Simulation summary

With r2SCAN meta-GGA, we obtain for the neutral O vacancy (V_O) in Sr3Lu4O9 (R32) a change in total supercell magnetisation on introducing a vacancy of 0.00 μB.
Calculations on BeZnGe2As4 (100) (I-4) with r2SCAN meta-GGA (remark: on (100), next to As and Be) yield a ΔE‡_diss from H2(g) (r²SCAN) of 0.596 eV, an energy barrier for H2 dissociation from the molecularly adsorbed state (r²SCAN) of 0.67 eV and a r2SCAN transition-state energy for H2 dissociation of 0.60 eV.